According to PBEsol, the band of the Al-N stretch of NH2 bonded to Al (mixed with the motion of the slab's own bonds; 2 modes per cell) at the reacting site before the step N-H* + HfCl4 → N-HfCl3* + HCl on AlN(10-10) slab with a single H adsorbed on every top-layer N and a single NH2 on every top-layer Al (cell area 0.9 nm²) (remark: not checked against measurements) has an infrared band strength per cell for out-of-plane polarisation of 0.2 km/mol.
According to r2SCAN+rVV10, the band of the rock of NH2 bonded to Si (mixed with the Si-N stretch of NH2 bonded to Si; the lower in wavenumber of 2 such; 3 modes per cell) at the reacting site after the step N-H* + MoO2Cl2 → N-MoO2Cl* + HCl on Si(100)-(2×1), with one NH2 and one H on each dimer, and every NH2 on the same side of the row (1.2 nm² cell) (remark: not checked against measurements; this method's intensities are noisy on Si and Ge, and weak ones by twofold or more; the product may have lower forms) has an infrared band strength per cell for out-of-plane polarisation of 2.2 km/mol.
According to PBEsol, the band of the bend of CH bonded to two C and Hf (mixed with the C-C stretch of CH bonded to two C and Hf; the highest in wavenumber of 6 such; 2 modes per cell) at the reacting site after the step O-H* + O-Hf(C5H5)(NMe2)2* → (O)2Hf(C5H5)(NMe2)* + HNMe2 (earlier: HfCp(NMe2)3 binds at O-H and loses NMe2 as HNMe2) on amorphous SiO2 with 4.1 OH per nm² (1.5 nm² cell) (remark: not checked against measurements; one small patch, and a learned potential made the glass; the product may have lower forms; rough, from few k-points) has an absolute IR intensity A per cell (E ∥ surface, both directions summed) of 12 km/mol.
At the PBEsol level, the band of the free O-H stretch of hydrogen-bonded OH2 bonded to Hf (3 modes per cell) on hydroxylated monoclinic HfO2(-111), with 2.3 terminal OH, 2.3 bridging OH and 2.3 H2O per nm² (1.3 nm² cell) (remark: not checked against measurements; rough, from few k-points) shows an absolute IR intensity A per cell (E ∥ surface, both directions summed) of 390 km/mol.
At the r2SCAN+rVV10 level, the band of the bend of GeH bonded to two Ge (the higher in wavenumber of 2 such; one mode per cell) at the reacting site after the step GeH3* → GeH* + H2(g) (at the two atoms of one dimer (Ge-GeH3 and Ge-H)) on otherwise H-covered Ge(001)-2×1 (2.6 nm² cell) (remark: not checked against measurements; this method's intensities are noisy on Si and Ge, and weak ones by twofold or more; the product may have lower forms) shows an infrared band strength per cell for out-of-plane polarisation of 2.4 km/mol.
According to rev-vdW-DF2, the band of the symmetric C-H stretch of CH3 bonded to Si (one mode per cell) at the reacting site before the step Cl* + SiMe3* → SiMe3Cl (earlier: SiMe3Cl dissociates at its bond to Cl) on bare Ru(0001) surface (cell area 1.0 nm²) (remark: not checked against measurements) has an infrared band strength per cell for out-of-plane polarisation of 10 km/mol.
At the PBEsol level, the band of the rock of CH2 bonded to C and Si (mixed with the rock of CH3 bonded to C; the higher in wavenumber of 2 such; one mode per cell) at the reacting site after the step N-H* + Si(nPr)Cl3 → N-Si(nPr)Cl2* + HCl on (0001) face of beta-Si3N4 carrying 6.0 NH2 sites and 6.0 NH sites per nm² (cell area 1.5 nm²) (remark: not checked against measurements; the product may have lower forms; rough, from few k-points) shows an absolute IR intensity A per cell (E ∥ surface, both directions summed) of 35 km/mol.
At the r2SCAN+rVV10 level, the band of the bend of OH bonded to two Al (the 2nd highest in wavenumber of 3 such; 2 modes per cell) at the reacting site before the step O-H* + MoCl5 → O-MoCl4* + HCl on α-Al2O3(0001) (hydroxylated, bridging OH: 15.3 nm⁻²) (cell area 1.4 nm²) (remark: not checked against measurements; less sure, as it couples to atoms that were held) shows an infrared band strength per cell for out-of-plane polarisation of 1.2 km/mol.